Simulation summary

Crystal; Space group; System; Theory; Remark; Result; measured
CoNiBr4; C2/m; sheet, 2 layers; DFT-LDA; -; largest on-site spin moment 2.264 μB; -
rock-salt hafnium nitride; -; (001) surface, slab thickness = 13.5 Å; DFT-LDA; -; mean density of states in a window of roughly ±0.2 eV centred on E_F 0.274 states/eV per atom; -
B8 aluminum arsenide; -; neutral native Al interstitial, 72 atoms per supercell; r²SCAN; -; displacement d_max of the most displaced host atom 0.358 angstrom; -
diniobium carbide; P-3m1, no. 164; (11-20) surface, slab thickness = 4.7 Å; GGA-PBE; -; surface energy γ 2.95 J/m2; -
B2CTe; P3m1; sheet, 5 layers; rev-vdW-DF2; doubtful; cleaving energy 0.60 J/m2; -
Al1 C1 Mo1 Ti1; P-6m2, no. 187; neutral antisite Al on the Mo sublattice, 32 atoms per supercell; DFT-LDA; -; mean density of states in a window of roughly ±0.4 eV centred on E_F 0.459 states/eV per atom; -
ordered In0.5Al0.5P0.5As0.5; P3m1, no. 156; -; r²SCAN; -; "second-order elastic constant C44 30.78 GPa; Poisson's ratio (Hill) 0.276; speed of sound (longitudinal, polycrystalline) 5.343 km s⁻¹; polycrystalline transverse sound velocity 2.972 km s⁻¹; Debye temperature derived from elastic moduli 340.5 K"; -
Sr3HfTi2O9; P-3m1; Bi substituting for Ti, 1 in 4; HSE03; -; "calculated maximum gap around the Fermi energy 1.533 eV; calculated HOMO-LUMO energy gap ΔE_HL 0.671 eV; net μ_spin per cell 0.990 μB; largest on-site spin moment 0.248 μB"; -
S2 Se2 V1 W1; P-6m2, no. 187; neutral Se vacancy, 24 atoms per supercell; PBE+D3(BJ); -; "mean outward displacement of first-shell atoms from the defect site -0.077 angstrom; displacement d_max of the most displaced host atom 0.101 angstrom"; -
ordered In0.5Al1.5O3; R3, no. 146; Pb-on-Al substitution (site 3 of 3), 1-in-12 replacement; PET-OMat-S (machine-learned potential); -; energy of substitution 7.83 eV; -
Hf2RuNi; P4/mmm; (110) surface, 9.1 Å film; RPBE; -; work function Φ 4.01 eV; -
In2GeSiO7; Cm; Al substituting for Ge, 1 in 4; HSE06+D3(BJ)-ATM; -; "calculated maximum gap around the Fermi energy 2.496 eV; calculated HOMO-LUMO energy gap ΔE_HL 1.748 eV; net μ_spin per cell 1 μB; largest on-site spin moment 0.405 μB"; -
Bi3 S2 Sb1 Te4; Cm, no. 8; (010) surface, slab thickness = 4.2 Å; PBE+D4; -; ionisation energy 4.66 eV; -
InGaNSb; P3m1; -; PET-OMat-S (machine-learned potential); -; lowest zone-center optical phonon frequency (negative if imaginary) 51.42 cm-1; -
Nb1 Re1 Si4; C2/m, no. 12; (100) surface, slab thickness = 15.9 Å; GGA-PBEsol; -; mean density of states in a window of roughly ±0.2 eV centred on E_F 0.390 states/eV per atom; -
ordered HfS0.75Te0.75Se0.5; -; isolated sheet; GGA-PBEsol; doubtful: it includes the strain energy of another functional's geometry; mixing energy relative to isostructural Hf4S3Se5 and Hf4S3Te5 sheets 1.054 meV atom⁻¹; -
Cd1 Ge1 I4; Pm, no. 6; -; DFT-LDA; -; calculated direct gap E_g,dir 2.034 eV; -
Al4 Co1 Cu1; P4/mmm, no. 123; -; TPSS; -; mean density of states in a window of roughly ±0.4 eV centred on E_F 0.451 states/eV per atom; -
orthorhombic tridymite (silica); C222_1, no. 20; (110) surface, slab thickness = 13.2 Å; r2SCAN+rVV10; -; ionisation energy 6.77 eV; SiO2 (amorphous): ionisation energy = 9.4 eV
Bi1 Lu1 Sb1 Sc1; -; thin (11-20)-oriented layer, approximately 9 Å thick, with As on the outermost Bi sites; HSEsol; -; electron affinity 3.84 eV; -
YInGeSiO7; P1; -; SevenNet-0 (machine-learned potential); -; cell volume per atom 13.4 Å³ per atom; -
BAlAsBi; R3m; (11-20) surface, 3.9 Å film; DFT-LDA; -; surface energy γ 0.72 J/m2; -
Ga1 Mg14 Zn1; Amm2, no. 38; Au-on-Mg substitution (site 7 of 7), 1-in-28 replacement; GGA-PBE; -; "unit-cell parameter a 10.03 angstrom; lattice parameter b 6.324 angstrom; cell parameter along the c axis 10.81 angstrom; average distance from the dopant site to its 12 nearest neighbors 3.054 angstrom; per-atom volume change ΔV/V_0 -1.898 %"; -
beta-nickel monoaluminide; -; (110) surface, slab thickness = 16.4 Å; GGA-PBEsol; doubtful: it includes the strain energy of another functional's geometry; surface energy γ 1.87 J/m2; -
O8 Si1 Zr3; Cmmm, no. 65; neutral Zr vacancy (site 1 of 2), 24 atoms per supercell; r²SCAN; -; "net μ_spin per cell 4.002 μB; largest on-site spin moment 0.757 μB"; -
Al1 Ga2 P2 Sb1; P3m1, no. 156; (11-20) surface, slab thickness = 8.1 Å; PW91; -; ionisation energy 4.92 eV; -
cobalt(II) iodide; -; isolated sheet; optB86b-vdW; -; "mean density of states in a window of roughly ±0.4 eV centred on E_F 1.177 states/eV per atom; spin polarization ratio near the Fermi energy -41.56 %; largest on-site spin moment 2.225 μB"; -
thortveitite-type cadmium pyroarsenate; -; (110) surface, slab thickness = 11.1 Å; GGA-PBE; -; calculated E_g 1.83 eV; -
Co1 Ni3 Si2; P2_1/m, no. 11; (010) surface, slab thickness = 3.7 Å; DFT-LDA; -; work function Φ 4.92 eV; -
ordered Sc0.8In0.2N; C2/m, no. 12; neutral O interstitial, pure-element reservoirs, 30-atom supercell; MACE-MPA-0 (machine-learned potential); -; E_f 1.12 eV; -
Cd1 Mn1 Te2; Pmn2_1, no. 31; (100) surface, slab thickness = 6.9 Å; GGA-PBE; not the ground state; magnetic moment 1.25 μB per atom; -
tetragonal zirconia; -; (100) surface, slab thickness = 3.6 Å; GGA-PBEsol; -; ionisation energy 6.31 eV; -